Calculated properties

We ran transition-state theory on rev-vdW-DF2//r2SCAN+rVV10 (no better than guessing on published processes) on the initial uptake of (tert-butylimido)tris(dimethylamido)tantalum with no inhibitor on bare Cu(111) against SiOCH (modelled by methylated amorphous SiO2 with 2.8 Si-CH3 and 1.4 OH per nm²) (precursor at 10 Pa) (remark: this method missed its lab check on sticking probabilities; first steps on ideal surfaces, not a film's selectivity; one patch of a glass that a learned potential made; the limits are for a further step that takes 1 s or no time; the slab may have a lower form; this approach missed its lab check on selectivity; uptake on Cu(111) may be too high; uptake on SiOCH may be too high) and found that its lower limit of log10 of the uptake rate on Cu(111) over that on SiOCH (150 °C) is -2.6, its lower limit of log10 of the uptake rate on Cu(111) over that on SiOCH (250 °C) is -3.8, its upper limit of log10 of the uptake rate on Cu(111) over that on SiOCH (150 °C) is -1.0 and its upper limit of log10 of the uptake rate on Cu(111) over that on SiOCH (250 °C) is -2.5.